We ran scalar-relativistic MP2 on the Re + Pb system (two neutral atoms in free space) (lowest-lying state found, central collision (b = 0), energy in the centre-of-mass frame) (remark: not checked against measurements; lacks spin-orbit coupling, which matters here) and found that its distance of closest approach at 1 eV is 2.161 Å, its distance of closest approach at 3 eV is 2.044 Å, its distance of closest approach at 10 eV is 1.835 Å and its distance of closest approach at 100 eV is 1.299 Å.
We ran scalar-relativistic MP2 on the Sc + Ta system (two neutral atoms in free space) (lowest-lying state found, central collision (b = 0), energy in the centre-of-mass frame) (remark: not checked against measurements; lacks spin-orbit coupling, which matters here; far from CCSD(T), as second order isn't enough) and found that its distance of closest approach at 1 eV is 1.731 Å, its distance of closest approach at 3 eV is 1.641 Å, its distance of closest approach at 10 eV is 1.489 Å and its distance of closest approach at 30 eV is 1.303 Å.
We ran scalar-relativistic r2SCAN on an isolated pair of neutral Co and Sn atoms (lowest electronic state found, head-on collision, by centre-of-mass energy) (remark: not checked against measurements; r2SCAN's free Co atom has a configuration that isn't the lowest in CCSD(T)) and found that its distance of closest approach at 1 eV is 1.837 Å, its distance of closest approach at 3 eV is 1.750 Å, its distance of closest approach at 10 eV is 1.581 Å, its distance of closest approach at 30 eV is 1.359 Å and its distance of closest approach at 100 eV is 1.097 Å.
We ran scalar-relativistic MP2 on the Sc + Hf system (two neutral atoms in free space) (lowest-lying state found, central collision (b = 0), energy in the centre-of-mass frame) (remark: not checked against measurements; lacks spin-orbit coupling, which matters here; less sure, as one determinant describes the pair poorly; far from CCSD(T), as second order isn't enough) and found that its distance of closest approach at 3 eV is 1.741 Å.
When an isolated pair of neutral Ca and Se atoms (lowest electronic state found, head-on collision, by centre-of-mass energy) is calculated with scalar-relativistic MP2 (remark: not checked against measurements), the distance of closest approach at 1 eV is 1.882 Å, the distance of closest approach at 3 eV is 1.795 Å, the distance of closest approach at 10 eV is 1.607 Å, the distance of closest approach at 100 eV is 1.044 Å, the distance of closest approach at 300 eV is 0.780 Å and the distance of closest approach at 1000 eV is 0.535 Å.
When an isolated pair of neutral Ba and Hf atoms (lowest electronic state found, head-on collision, by centre-of-mass energy) is calculated with scalar-relativistic r2SCAN (remark: not checked against measurements), the distance of closest approach at 1000 eV is 0.750 Å and the distance of closest approach at 3000 eV is 0.554 Å.
When the Ne + P system (two neutral atoms in free space) (lowest-lying state found, central collision (b = 0), energy in the centre-of-mass frame) is calculated with scalar-relativistic ωB97M-V (remark: not checked against measurements), the distance of closest approach at 1 eV is 2.144 Å, the distance of closest approach at 3 eV is 1.713 Å, the distance of closest approach at 10 eV is 1.278 Å, the distance of closest approach at 30 eV is 1.013 Å, the distance of closest approach at 100 eV is 0.774 Å and the distance of closest approach at 300 eV is 0.571 Å.
When the Ti + I system (two neutral atoms in free space) (lowest-lying state found, central collision (b = 0), energy in the centre-of-mass frame) is calculated with scalar-relativistic CCSD(T) (remark: not checked against measurements; less sure, as one determinant describes the pair poorly), the distance of closest approach at 1 eV is 1.980 Å, the distance of closest approach at 3 eV is 1.888 Å and the distance of closest approach at 10 eV is 1.700 Å.
When the Ni + Sb system (two neutral atoms in free space) (lowest-lying state found, central collision (b = 0), energy in the centre-of-mass frame) is calculated with scalar-relativistic LDA (remark: not checked against measurements), the distance of closest approach at 1000 eV is 0.621 Å and the distance of closest approach at 3000 eV is 0.449 Å.
When the Kr + Pd system (two neutral atoms in free space) (lowest-lying state found, central collision (b = 0), energy in the centre-of-mass frame) is calculated with scalar-relativistic Hartree-Fock (remark: not checked against measurements), the distance of closest approach at 1 eV is 2.259 Å, the distance of closest approach at 3 eV is 1.975 Å, the distance of closest approach at 10 eV is 1.686 Å, the distance of closest approach at 30 eV is 1.423 Å, the distance of closest approach at 100 eV is 1.141 Å and the distance of closest approach at 300 eV is 0.907 Å.
When the Si + Y system (two neutral atoms in free space) (lowest-lying state found, central collision (b = 0), energy in the centre-of-mass frame) is calculated with scalar-relativistic CCSD(T) (remark: not checked against measurements; less sure, as one determinant describes the pair poorly), the distance of closest approach at 3 eV is 1.789 Å and the distance of closest approach at 10 eV is 1.566 Å.
We ran scalar-relativistic LDA on the V + Zn system (two neutral atoms in free space) (lowest-lying state found, central collision (b = 0), energy in the centre-of-mass frame) (remark: not checked against measurements) and found that its distance of closest approach at 1 eV is 1.898 Å, its distance of closest approach at 3 eV is 1.730 Å, its distance of closest approach at 10 eV is 1.479 Å, its distance of closest approach at 30 eV is 1.227 Å, its distance of closest approach at 100 eV is 0.962 Å and its distance of closest approach at 300 eV is 0.729 Å.
When the Ta + Tl system (two neutral atoms in free space) (lowest-lying state found, central collision (b = 0), energy in the centre-of-mass frame) is calculated with scalar-relativistic LDA (remark: not checked against measurements), the distance of closest approach at 300 eV is 1.019 Å, the distance of closest approach at 1000 eV is 0.778 Å and the distance of closest approach at 3000 eV is 0.588 Å.
We ran scalar-relativistic Hartree-Fock on the Nb + Hg system (two neutral atoms in free space) (lowest-lying state found, central collision (b = 0), energy in the centre-of-mass frame) (remark: not checked against measurements) and found that its distance of closest approach at 1 eV is 2.517 Å, its distance of closest approach at 3 eV is 2.218 Å, its distance of closest approach at 10 eV is 1.874 Å, its distance of closest approach at 30 eV is 1.556 Å, its distance of closest approach at 100 eV is 1.234 Å and its distance of closest approach at 300 eV is 0.980 Å.
When an isolated pair of neutral Mg and Te atoms (lowest electronic state found, head-on collision, by centre-of-mass energy) is calculated with scalar-relativistic PBE0 (remark: not checked against measurements; the basis may hold a barely bound electron too tightly), the distance of closest approach at 3000 eV is 0.3569 Å.
When the Ti + Sr system (two neutral atoms in free space) (lowest-lying state found, central collision (b = 0), energy in the centre-of-mass frame) is calculated with scalar-relativistic Hartree-Fock (remark: not checked against measurements), the distance of closest approach at 3000 eV is 0.3894 Å.